{"compound": "hafnium carbide (HfC)", "space_group": "#225", "system": "Mn diffusing by the vacancy mechanism, substitutional on the Hf site, paired with V_Hf", "method": "PBEsol on r2SCAN geometries", "remark": "the same calculation in r2SCAN missed its lab check; a lower path may be missing", "diffusion activation energy at constant vacancy concentration [eV]": 3.67}
{"compound": "the product complex of the gas-phase ligand exchange W(CH3)6 + AlCl3 → W(CH3)5Cl + Al(CH3)Cl2", "system": "singlet", "method": "PBE0-D3(BJ)//ωB97X-D3(BJ)", "remark": "not checked against measurements", "ΔH_298 with respect to the isolated reactants [kJ/mol]": -111.2}
{"compound": "monoclinic hafnia", "system": "Sc incorporated on the Hf sublattice complexed with Zr incorporated on the Hf sublattice, charge +1, spin 1, about C1 symmetry, nucleus: O with 3 Hf at 2.04 to 2.20 Å, 4.03 Å from the atom with the most spin", "method": "DD-PBE0 on HSE06 geometries", "isotropic hyperfine interaction with the oxygen-17 nucleus [MHz]": -9.37, "uniaxial hyperfine constant b of the oxygen-17 nucleus (A∥ = a + 2b) [MHz]": -9.07, "eQV_zz/h at the ¹⁷O nucleus [MHz]": -2.21, "net spin within the atom's Voronoi cell [electrons]": 0.106}
{"compound": "outward diffusion of B at the stepped Rh(211) surface", "system": "1.4 B atoms/nm², from its most stable site up to 2.15 Å deep to that on the surface", "method": "BEEF-vdW on rescaled rev-vdW-DF2 geometries", "remark": "not checked against measurements", "overall energy barrier without zero-point correction [eV]": 0.53}
{"compound": "HF-induced splitting of Zn(OH)(H2O)2-SH (ZnS model cluster) at its Zn–S bond under aqueous conditions", "system": "explicit solvation by 3 further H2O, 1 mol dm⁻³ etchant, mechanism in which the metal first coordinates the new ligand", "method": "LC-ωPBE-D3(BJ)/SMD//B3LYP-D4", "remark": "this method missed its lab check; the metal has fewer neighbors than in many solids, so may react far more easily than its film; the metal may hold too few waters; ωB97M-V's barriers on metals are below measured ones", "Gibbs energy of activation at 25 °C taken as the largest increase from the reactants or any preceding minimum [kJ/mol]": 74.4, "common logarithm of the transition-state theory (TST) rate per bond per second in 1 molar etchant at 25 °C": -0.2}
{"compound": "amorphous Ga-Zn mixed oxide with a molar Ga-to-Zn ratio of 1:1", "system": "Zn atom (bonded to 4 O; 3.61 Å from the defect) at an O vacancy (charge 0; the missing O was bonded to 1 Ga and 2 Zn; nearest metals Ga at 1.5 Å, Zn at 1.6 Å, Zn at 1.7 Å, Zn at 3.5 Å and Zn at 3.6 Å)", "method": "r²SCAN", "remark": "such values missed their lab check; a learned potential made the glass", "C_Q (e²qQ/h) of ⁶⁷Zn [MHz]": 23.6, "electric field gradient asymmetry parameter": 0.72}
{"compound": "bare GaN(10-10) surface", "system": "Cl atom (bonded to Ti, and to Ga of the surface; one of 4 alike) of intact adsorbed TiCl4, 1.01 nm⁻² coverage", "method": "r2SCAN ΔSCF on r2SCAN+rVV10 geometries", "remark": "its lab check passed, but had no case like this; partly dissociated, with a bond stretched by over 18%", "Cl 2p3/2 binding energy (referenced to the vacuum level of the adsorbate-free surface, calibrated to one measured line) [eV]": 203.84}
{"compound": "single W adatom on 3% biaxially tensile-strained Al(111)", "method": "transition-state theory on RPBE", "remark": "not checked against measurements; functionals disagree on its spin; the prefactor is assumed, and may be tenfold off", "site-exchange rate per path with a top-layer atom, 25 °C [s⁻¹]": 8e+08, "site-exchange rate per path with a top-layer atom, 100 °C [s⁻¹]": 6.1e+09, "site-exchange rate per path with a top-layer atom, 250 °C [s⁻¹]": 6.6e+10, "site-exchange rate per path with a top-layer atom, 400 °C [s⁻¹]": 2.7e+11}